| formula | case | functional | remark | result |
|---|---|---|---|---|
| amorphous SiO2 with 4.1 OH per nm² | reaction Ru(tmm)(CO)3 → Ru(tmm)(CO)2* + CO (Ru(tmm)(CO)3 = tricarbonyl(trimethylenemethane)ruthenium) at a full inhibitor layer of trimethoxy(phenyl)silane (bound by SiPh(OMe)3 + H* → SiC8H11O2* + CH4O; 2.1 per nm²), 1.45 nm² cell, gas at 10 Pa | transition-state theory on rev-vdW-DF2//r2SCAN+rVV10 | not checked against measurements; one patch of a glass that a learned potential made; the slab has a lower form; with estimated vibrations | log10 of the rate constant from the adsorbed state in s⁻¹ at 250 °C -13.3 |
| clean ruthenium (0001) surface | reaction Ru(EtCp)(NC4H4) → Ru(EtCp)* + NC4H4* (Ru(EtCp)(NC4H4) = (ethylcyclopentadienyl)(pyrrolyl)ruthenium) at a full inhibitor layer of acetic acid (bound by AcOH → C2H3O2* + ½ H2; 7.6 per nm²), 1.57 nm² supercell, gas pressure 10 Pa | transition-state theory on rev-vdW-DF2//r2SCAN+rVV10 | not checked against measurements; a structure isn't fully relaxed; a surface atom is drawn up, over an unknown barrier; from a constrained structure, not a true saddle; its electronic state is in doubt; the inhibitors move aside, over an unknown barrier; with estimated vibrations | log10 of the rate constant from the adsorbed state in s⁻¹ at 250 °C -64.5 |
| clean tungsten (110) surface | reaction MoOF4 → MoF4* + O* at a full inhibitor layer of butanethiol (bound by BuSH → C4H9* + S* + ½ H2; 2.7 per nm²), less one molecule per cell,, 1.48 nm² supercell, gas pressure 10 Pa | transition-state theory on rev-vdW-DF2//r2SCAN+rVV10 | not checked against measurements; with estimated vibrations | log10 of the rate constant from the adsorbed state in s⁻¹ at 400 °C 12.3 |
| amorphous Si₃N₄, surface groups: 4.3 NH₂/nm² + 4.3 NH/nm² | reaction Ru(tmm)(CO)3 → Ru(tmm)(CO)2* + CO (Ru(tmm)(CO)3 = tricarbonyl(trimethylenemethane)ruthenium) at a full inhibitor layer of methanesulfonic acid (bound by MeSO3H + NH2* → CH3SO3* + NH3; 3.4 per nm²), 1.16 nm² supercell, gas pressure 10 Pa | transition-state theory on ωB97M-V//r2SCAN+rVV10 | not checked against measurements; from a constrained structure, not a true saddle; its edge-sharing tetrahedra may be unusually reactive; one patch of a glass that a learned potential made; the slab has a lower form; with estimated vibrations | log10 of the rate constant from the adsorbed state in s⁻¹ at 250 °C -22.1 |
| amorphous HfO₂ film surface with an areal OH density of 6.7/nm² | reaction Hf(NMe2)4 → HfC8H24N4(H)* (in which the surface's O-H bond parts, with what it took from the surface in brackets; Hf(NMe2)4 = tetrakis(dimethylamido)hafnium) at a full inhibitor layer of 3-hexyne (bound by hexyne + H* → C6H11*; 2.5 per nm²), less one molecule per cell,, 1.19 nm² supercell, gas pressure 10 Pa | transition-state theory on ωB97M-V//r2SCAN+rVV10 | not checked against measurements; an unconfirmed saddle; one patch of a glass that a learned potential made; with estimated vibrations | log10 of the rate constant from the adsorbed state in s⁻¹ at 250 °C 8.3 |
| clean molybdenum (110) surface | reaction MoO2Cl2 → MoO2Cl* + Cl* at a full inhibitor layer of 1-hexyne (bound by BuCCH → C6H9* + ½ H2; 5.9 per nm²), less one molecule per cell,, 1.54 nm² supercell, gas pressure 10 Pa | transition-state theory on optB88-vdW//r2SCAN+rVV10 | not checked against measurements; from a constrained structure, not a true saddle; the rate leaves out the wait in a deeper state, so may be far too fast; the top may be a constrained point on the way into the layer; with estimated vibrations | log10 of the rate constant from the adsorbed state in s⁻¹ at 400 °C 8.1 |
| 2×1-reconstructed Si(100) with both atoms of each dimer terminated by one H apiece | reaction AcOH → OAc* + H* (by O-H scission, opening one of the surface's Si-Si bonds; AcOH = acetic acid), 1.18 nm² supercell, gas pressure 10 Pa | transition-state theory on optB88-vdW//r2SCAN+rVV10 | r2SCAN+rVV10 missed its lab check on sticking probabilities; with estimated vibrations | log10 of the rate constant from the adsorbed state in s⁻¹ at 250 °C -2.0 |
| bare Cu(111) | reaction Ru(EtCp)2 → Ru(EtCp)* + EtCp* (Ru(EtCp)2 = bis(ethylcyclopentadienyl)ruthenium) at a full inhibitor layer of 1-octanethiol (bound by OctSH → C8H17S* + ½ H2; 6.1 per nm²), 1.48 nm² cell, gas at 10 Pa | transition-state theory on rev-vdW-DF2//r2SCAN+rVV10 | not checked against measurements; from a constrained structure, not a true saddle; the inhibitors move aside, over an unknown barrier; with estimated vibrations | log10 of the rate constant from the adsorbed state in s⁻¹ at 250 °C -109.1 |
| amorphous Al2O3 with 7.2 OH per nm² | reaction O-H* + Ru(dmbd)(CO)3 → O-Ru(CO)3(dmbd·H)* (Ru(dmbd)(CO)3 = tricarbonyl(2,3-dimethylbutadiene)ruthenium), 1.11 nm² cell, gas at 10 Pa | transition-state theory on optB88-vdW//r2SCAN+rVV10 | r2SCAN+rVV10 missed its lab check on sticking probabilities; a lower path may exist; one patch of a glass that a learned potential made; the slab has a lower form; with estimated vibrations | log10 of the rate constant from the adsorbed state in s⁻¹ at 250 °C 1.0 |